Simulation summary

Calculations on orthorhombic Ga4Au2YCa (space group Amm2, No. 38) with PET-OMat-S (machine-learned potential) yield a VRH shear modulus G of 38.40 GPa, a VRH-averaged elastic modulus E of 98.07 GPa, a Poisson's ratio (Voigt–Reuss–Hill average) of 0.277, a polycrystalline longitudinal sound velocity of 3.849 km/s, a v_t (polycrystal) of 2.138 km/s and a Debye temperature from elastic constants of 262.0 K.

Calculations on Bi3ScSe3Te3 (space group R3m) with rVV10 yield a minimum optical phonon frequency ω_min at the Γ point (imaginary modes negative) of 17.42 cm⁻¹.

Calculations on LaPtNiSi (space group R3m) (on the lattice of LaPtNiAl) with HISS+SOC yield a calculated energy band gap of 0.00 eV.

With rev-vdW-DF2, we obtain for Hf3TiCN3 (space group Amm2) (remark: doubtful: it includes the strain energy of another functional's geometry) an E_f of -1.83 eV/atom.

With PBEsol, we obtain for hexagonal InNb4C2Te (space group P-6m2, No. 187) a room-temperature resistivity of 39.5 μΩ·cm.

Calculations on cubic Cd4TeO3 (space group P-43m, No. 215) with r2SCAN yield an atomic volume of 19.8 Å³/atom.

Calculations on monoclinic LiRbCsSb (space group P21/m, No. 11) with r2SCAN+D3(BJ)-ATM yield an ε_s of 10.7.

Calculations on monoclinic Ca2SiF8 (space group C2/m, No. 12) with HSE06 yield a calculated smallest valence-to-conduction band gap at the same k-point of 9.558 eV.

Calculations on tetragonal InAlN2 (space group P-4m2, No. 115) with LDA yield an atomic volume of 12.4 Å³/atom.

With PBEsol, we obtain for Mn6N (space group P-31m) a DOS within ~0.2 eV of E_F of 1.055 states/eV per atom, a VRH shear modulus G of 162.2 GPa, a VRH-averaged elastic modulus E of 414.9 GPa, an elastic stiffness coefficient c11 of 527.2 GPa, an elastic stiffness coefficient c12 of 196.2 GPa and an elastic stiffness coefficient c13 of 214.6 GPa.

With PBEsol, we obtain for hexagonal K3P (space group P63/mmc, No. 194) (+2.4% equibiaxial strain in (0001)) an atomic volume of 35.7 Å³/atom.

With HISS, we obtain for trigonal In3Rh2 (space group P-3m1, No. 164) (-0.8% uniaxial strain parallel to [0001]) (remark: without LO-TO splitting) a highest Γ-point phonon frequency of 204 cm⁻¹.

Calculations on orthorhombic Au3Si (space group Cmmm, No. 65) with BEEF-vdW (remark: doubtful: it relaxed to a cell whose proportions differ from the given one's by over 8%) yield an E_f of 0.22 eV/atom.

With PBEsol, we obtain for trigonal HgNaCsF6 (space group P312, No. 149) (remark: doubtful: two programs disagree under PBEsol) a minimum optical phonon frequency ω_min at the Γ point (imaginary modes negative) of 16.65 cm⁻¹.

With HSE06, we obtain for γ-Ge3N4 (space group Fd-3m, No. 227) (-1.5% uniaxial strain parallel to [111]) a calculated energy band gap of 3.29 eV.

With LDA, we obtain for open-framework Si (Si24) (space group Cmcm, No. 63) (+0.8% uniaxial strain parallel to [010]) a minimum optical phonon frequency ω_min at the Γ point (imaginary modes negative) of 54.81 cm⁻¹.